First-principles data

1. MgMoN2 (P63/mmc), -0.5% uniaxial strain along [11-20]: TASK hole mass (harmonic mean over directions) 0.399 m_e
2. Be2Mg3Se2Te3 (R3m), +2% biaxial strain in the (0001) plane, other dimensions held: DFT-r2SCAN hole mass (harmonic mean over directions) 0.511 m_e, energy relative to the unstrained cell 6.661 meV/atom, mean in-plane stress, positive in tension 1.958 GPa
3. C26H12Se8 (P-1): optB88-vdW hole mass (harmonic mean over directions) 1.950 m_e
4. C<sub>16</sub>H<sub>12</sub>N<sub>2</sub>O<sub>8</sub>PtS<sub>4</sub> (P-1), at 8 GPa: r²SCAN+rVV10 (remark: doubtful) hole mass (harmonic mean over directions) 5.654 m_e
5. MnHfF6 (R-3): DFT-PBEsol (remark: doubtful) hole mass (harmonic mean over directions) 1.794 m_e
6. GeO<sub>5</sub>Sc<sub>2</sub> (C2/c), -1% uniaxial strain along [010]: DFT-HSE06 (remark: doubtful) hole mass (harmonic mean over directions) 2.789 m_e
7. Br<sub>2</sub>ISc (C2/m): r²SCAN+D3(BJ) hole mass (harmonic mean over directions) 0.748 m_e
8. MgS<sub>6</sub>SeZn<sub>6</sub> (R3m), -2% biaxial strain in the (0001) plane: DFT-PBEsol hole mass (harmonic mean over directions) 0.408 m_e, energy relative to the unstrained cell 7.858 meV/atom, mean in-plane stress, positive in tension -3.040 GPa
9. BiF<sub>6</sub>Tl (Fm-3m), +1.2% uniaxial strain along [001]: DFT-r2SCAN (remark: doubtful) hole mass (harmonic mean over directions) 0.746 m_e
10. AgGaS<sub>2</sub> (silver gallium disulfide) (P3m1), +1.5% uniaxial strain along [11-20]: DFT-PBEsol (remark: doubtful) hole mass (harmonic mean over directions) 0.538 m_e
11. Rb2NaNF6 (Fm-3m): SCAN+rVV10 (remark: doubtful) hole mass (harmonic mean over directions) 6.771 m_e
12. ordered SrTe<sub>0.25</sub>Se<sub>0.75</sub> (I4/mmm): MS0 hole mass (harmonic mean over directions) 0.463 m_e
13. Mn4Si7 (P-4c2): DFT-r2SCAN hole mass (harmonic mean over directions) 1.942 m_e
14. ordered Sn<sub>0.2</sub>Ge<sub>0.8</sub>Te (Cm), +2% uniaxial strain along [100], other dimensions held: mBJ hole mass (harmonic mean over directions) 0.076 m_e
15. Al<sub>3</sub>As<sub>2</sub>GaNP (Cm): DFT-r2SCAN (remark: doubtful) hole mass (harmonic mean over directions) 0.320 m_e
16. Ca<sub>4</sub>O<sub>6</sub>Pd (R-3c): DFT-PBEsol (remark: doubtful) hole mass (harmonic mean over directions) 1.801 m_e